First-principles data

Formula & Space group & Case & observed & Theory & Remark & Result \\
\hline
Ca4 O19 P6 & No. 2 & self-trapped hole & - & r2SCAN meta-GGA & - & trapping energy 1.32 eV; level energy relative to the VBM (E − E$_{VBM}$) 2.83 eV; lattice deformation energy 1.51 eV \\
Cr3PdN & P-4m2 & (101) surface, ending in 2 Cr over CrPdN & - & r2SCAN meta-GGA & - & vacuum work function 4.08 eV \\
Ca2 In1 O6 Rh1(010) surface & No. 14 & outermost layer O, subsurface O, from the bulk band edges & - & HSE06 hybrid DFT & - & IP 5.59 eV \\
La1 Mg2 N4 Nb1 & No. 31 & La vacancy & - & r²SCAN with HSE06 band edges & further charges may be stable & ZPL of the conduction-band-to-defect transition (initial charge state -2) 2.12 eV; relaxation energy E$_{rel}$ (electron capture, initial charge -2) 0.49 eV; average phonon energy for electron capture in charge state -2 64 meV; Huang–Rhys factor S (lower bound, electron capture, q = -2) 7.7; classical NMP barrier (e⁻ capture, initial charge state -2) 1.34 eV; PL band maximum ħω_max for radiative capture of a CBM electron in charge state -2 1.63 eV \\
pyrochlore Lu$_{2}$V$_{2}$O$_{7}$ & - & - & - & r²SCAN+U & - & calculated minimum direct energy gap 0.87 eV \\
O8 Sc2 V3(001) surface & No. 2 & outermost layer Sc, subsurface 2 O & - & r²SCAN+U & - & on-site magnetic moment μ of the outermost V atoms 1.39 μ_B \\
Al1 In2 P3(116) surface & No. 119 & outermost layer Al1 In2 P3, subsurface Al1 In2 P3, from the bulk band edges & - & r2SCAN meta-GGA & - & electron affinity (EA) 3.72 eV \\
CsOH·3H$_{2}$O(100) surface & No. 14 & outermost layer a half layer of H, subsurface a half layer of O, a half layer of H and 2 H, from the bulk band edges & - & r²SCAN+rVV10 & - & electron affinity (EA) 1.46 eV \\
B1 Ga7 N8 & No. 8 & Mg-for-Ga substitution, Wyck. 4b, frac. coords. 0.34 0.24 0.17 & - & r²SCAN with HSE06 band edges & - & number of unpaired electrons per defect of charge 0 1; number of unpaired electrons per defect of charge -1 0.00 \\
O4 Ti1 Zn2(100) surface & No. 95 & outermost layer a half layer of Zn, subsurface 2 O, from the bulk band edges & - & r2SCAN meta-GGA & - & IP 5.73 eV \\
Ba1 Co1 O2(01$\bar{1}$1) surface & No. 152 & outermost layer a half layer of Co, subsurface O, from the bulk band edges & - & r²SCAN+U & - & electron affinity (EA) 1.93 eV \\
K1 Na1 Nd1 O5 Ta1 & No. 129 & O vacancy, Wyckoff 8j, x = 0.02, y = 0.02, z = 0.67 & - & r²SCAN with HSE06 band edges & further charges may be stable & 300 K emission peak width (FWHM) for capture of a VBM hole by the +1 charge state 0.80 eV \\
bixbyite In$_{2}$O$_{3}$ & - & N–Mg complex ($\mathrm{N_{O}}$–$\mathrm{Mg_{In}}$) & - & HSE06 hybrid DFT & shallow levels aren't counted & lowest stable charge state -1 e \\
hexagonal close-packed Ni(10$\bar{1}$0) surface & - & outermost layer Ni, subsurface Ni & Ni (Fm-3m): mean surface energy = 1.86 J/m² & r2SCAN meta-GGA & - & surface energy 2.16 J/m^2 \\
Ba2 Nb6 O21 Te2(001) surface & No. 12 & outermost layer a half layer of O, subsurface Ba, from the bulk band edges & - & r2SCAN meta-GGA & - & IP 5.86 eV \\
Hf2 N2 Zr1(01$\bar{1}$5) surface & No. 166 & outermost layer Hf, subsurface N & - & r2SCAN meta-GGA & - & surface energy 1.71 J/m^2 \\
Cu2 Ge1 Mg1 Te4(101) surface & No. 121 & outermost layer a half layer of Mg, subsurface Te & - & r²SCAN+rVV10 & - & average surface energy of the two slab faces 0.54 J/m^2; filled surface-state position with respect to the VB maximum 0.17 eV; half the trace of the mean surface stress tensor (tensile positive) -0.2 N/m \\
O20 Sn9 Ti1 & No. 12 & O self-interstitial & - & r²SCAN with HSE06 band edges & - & full width at half maximum of the emission band at room temperature for electron capture at charge +1 0.65 eV \\
Cu1 S5 Sb2 Sc1 & No. 36 & Co-for-Sc substitution & - & r²SCAN+rVV10 with HSE06 band edges & - & number of unpaired electrons per defect of charge +1 1; number of unpaired electrons per defect of charge 0 0.00; number of unpaired electrons per defect of charge -1 3; number of unpaired electrons per defect of charge -2 2 \\
Cd1 Se2 Zn1 & No. 156 & Zn vacancy & - & r²SCAN+rVV10 with HSE06 band edges & - & number of unpaired electrons per defect of charge +2 0.00; number of unpaired electrons per defect of charge 0 0.00; number of unpaired electrons per defect of charge -1 1; number of unpaired electrons per defect of charge -2 0.00 \\
Cl6 Pa1 Rb1 & No. 166 & - & - & r²SCAN+rVV10 & - & calculated minimum direct band gap with spin-orbit coupling 2.47 eV \\
C$_{13}$H$_{12}$Cl$_{2}$N$_{4}$OPb & No. 2 & - & - & r²SCAN+rVV10 & - & calculated minimum direct band gap with spin-orbit coupling 2.34 eV \\
Ca1 Lu2 O4 & No. 62 & Pm-for-Ca substitution, growth conditions giving the lowest defect formation energy & - & r²SCAN with HSE06 band edges & - & formation energy with the Fermi level at midgap -1.68 eV \\
Fe7 W6(10$\bar{1}$1) surface & No. 166 & outermost layer a half layer of Fe, subsurface 2 Fe & - & r2SCAN meta-GGA & - & vacuum work function 4.33 eV \\
C6H8Cl2CuN2 & C2/m & (100) surface, ending in H2Cl over 2 H, from the bulk band edges & - & r²SCAN+rVV10 & - & electron affinity (EA) 4.85 eV \\
Hf3O3N2 & Cm & interstitial N & - & DD-RSH-CAM & - & (0/−) defect level above the top of the valence band 2.43 eV; (0/−) defect level below the bottom of the conduction band 2.80 eV; (−/3−) defect level above the top of the valence band 3.13 eV; (−/3−) defect level below the bottom of the conduction band 2.10 eV \\
monoclinic CuNb2O6 & P21/c & (010) surface, ending in half a plane of Cu over O, O, Nb, O, O, Nb, O, O, Cu and O & - & r2SCAN meta-GGA & - & unoccupied surface-state depth (E$_{c}$ − E$_{ss}$) 0.76 eV; direction-averaged surface stress (tensile positive) -2.7 N/m \\
Ba1 Ir2 Si2 & No. 14 & dilute Hf solute & - & r2SCAN meta-GGA & it replaces Si; with a chemical potential of -1.85 eV for the replaced atom & heat of solution ΔH$_{sol}$ from the pure element -0.11 eV \\
Mg1 N2 Zr1 & No. 141 & Mg and Zr on each other's sites, charge: 0 & - & r2SCAN meta-GGA & - & energy required to interchange two atoms on nearby lattice sites 0.41 eV \\
WTe1.767Se0.233 & P63/mmc & random alloy & - & r²SCAN+rVV10 & - & heat of formation -0.14 eV/atom \\
ilmenite-type ZnTiO$_{3}$ & No. 148 & Al-for-Ti substitution & - & r²SCAN with HSE06 band edges & - & number of unpaired electrons per defect of charge +1 0.00; number of unpaired electrons per defect of charge 0 1; number of unpaired electrons per defect of charge -1 0.00 \\
Cd1 Cu2 S1 Se3 Sn1 & No. 8 & N-for-S substitution, growth conditions giving the lowest defect formation energy & - & r²SCAN with HSE06 band edges & - & formation energy in the 0 charge state with the Fermi level at the valence band maximum 3.23 eV; formation energy in the -1 charge state with the Fermi level at the valence band maximum 3.27 eV \\